TiCuAl<sub>6</sub> (Fm-3m, cubic) was studied in LDA, where its DOS near E<sub>F</sub> (about ±0.2 eV) equals 0.383 states/eV per atom.
Within HSE06, C49 hafnium disilicide (Cmcm, orthorhombic) is found to have a DOS near E<sub>F</sub> (about ±0.2 eV) of 0.241 states/eV per atom.
Within r²SCAN-L, PtTe2 (P-3m1) (+0.5% uniaxial strain along [11-20]) is found to have a DOS near E<sub>F</sub> (about ±0.2 eV) of 0.398 states/eV per atom, a mean Fermi velocity ⟨v<sub>F</sub>⟩ of 4.758 10⁵ m/s, an energy relative to the unstrained structure of 0.195 meV per atom and a uniaxial stress (tension positive) of 0.461 GPa.
Sn5C (I-4m2) was studied in r2SCAN, where its DOS near E<sub>F</sub> (about ±0.2 eV) equals 0.313 states/eV per atom.
Within LDA, Zr<sub>2</sub>NiAl (Pmm2, orthorhombic) is found to have a DOS near E<sub>F</sub> (about ±0.2 eV) of 1.019 states/eV per atom and a mean Fermi velocity ⟨v<sub>F</sub>⟩ of 1.961 10⁵ m/s.
TiPtS2Se2 (P3m1) was studied in rVV10, where its DOS near E<sub>F</sub> (about ±0.2 eV) equals 0.230 states/eV per atom.
Within LDA, Mg<sub>2</sub>Ir<sub>3</sub>Zn<sub>3</sub> (Amm2, orthorhombic) is found to have a DOS near E<sub>F</sub> (about ±0.2 eV) of 0.515 states/eV per atom.
PtAuAl2 (Fm-3m) (on the lattice of PtPdAl2) was studied in AM05, where its DOS near E<sub>F</sub> (about ±0.2 eV) equals 0.235 states/eV per atom and its mean Fermi velocity ⟨v<sub>F</sub>⟩ equals 11.62 10⁵ m/s.
Sc<sub>2</sub>AuIn (P4/mmm, tetragonal) (at 1 GPa) was studied in LDA, where its DOS near E<sub>F</sub> (about ±0.2 eV) equals 0.768 states/eV per atom.
Within r2SCAN, TaV<sub>5</sub>C<sub>3</sub> (R3, rhombohedral) (constrained to the TaNb<sub>5</sub>C<sub>3</sub> lattice) is found to have a DOS near E<sub>F</sub> (about ±0.2 eV) of 0.793 states/eV per atom.
Within MS2, MgIrCuAl (F-43m, cubic) is found to have a DOS near E<sub>F</sub> (about ±0.2 eV) of 0.344 states/eV per atom and a mean Fermi velocity ⟨v<sub>F</sub>⟩ of 8.269 10⁵ m/s.
Nb<sub>3</sub>Ge<sub>5</sub>As (C2, monoclinic) was studied in PBEsol, where its DOS near E<sub>F</sub> (about ±0.2 eV) equals 0.352 states/eV per atom.